With DFT (r2SCAN), we obtain for neutral Sn_Cu in Ag₂CuSnTe₄ in #121 (32-atom supercell) a mean outward relaxation of the nearest neighbours around the defect of 0.253 angstrom and a largest atomic shift in the host crystal of 0.253 angstrom.